First-principles data

ordered Sc1.5In1.5YN4 [Pm]
functional: optB88-vdW
remark: doubtful: it includes the strain energy of another functional's geometry
formation energy referenced to the P21/m phases of Sc3YN4 and In3YN4: 41.34 meV per atom